Calculated properties

With mBJ, we obtain for Mg5ZnO6 (P4/mmm) (at 6 GPa) a theoretical direct gap E_g,dir of 6.170 eV.
With DFT-r2SCAN, we obtain for NbCu3 (P4/nmm) (on the lattice of NbAu3) a theoretical band gap E_g of 0.0 eV.
Calculations on Zn3In2O6 (R3m) with DFT-HSE06 yield an atomic volume of 13 A^3/atom.
Calculations on TaAu3Zn2 (P4/mmm) (on the lattice of TaCu3Zn2) with vdW-DF-C09 yield a N(E) within ~0.2 eV of E_F of 0.329 states/eV per atom.
Calculations on Ni2B (I4/mcm) (+2% biaxial strain in the (001) plane, other dimensions held) with HSE03 (remark: without LO-TO splitting) yield a highest-frequency Γ mode without LO–TO splitting of 409 1/cm.
Calculations on SnSiO4 (Cmmm) (-1.5% biaxial strain in the (001) plane) with QSGW yield a theoretical band gap E_g of 5.9 eV.
With rMS-RPBEl, we obtain for Mg2LiNi (P4/mmm) (on the lattice of Mg2PdNi) a N(E) within ~0.2 eV of E_F of 0.467 states/eV per atom and a maximum local spin moment of 0.000 μB.
Calculations on CoWF6 (R-3) with DFT (LDA) (remark: doubtful: it relaxed to a cell whose proportions differ from the given one's by over 8%) yield an atomic volume of 11 A^3/atom.